Computed values

Formula & Case & Functional & Mean lead–ring nitrogen bond length [angstrom] & Average Pb–OH₂ bond length [angstrom] & Number of hydrogen bonds accepted from the solute by outer-shell water molecules & Total number of HBs accepted from the outer solvating waters \\
\hline
[Pb(C$_3$H$_4$N$_2$)$_2$(H$_2$O)$_4$]²⁺ dissolved in water & pentagonal pyramidal, singlet, ligand bound by 2 ring N, protonated at ring N ×2; ligand, in any protonation state: pyrazole & B3LYP-D4/C-PCM with 12 explicit outer waters & 2.579 & 2.736 & 8 & 2 \\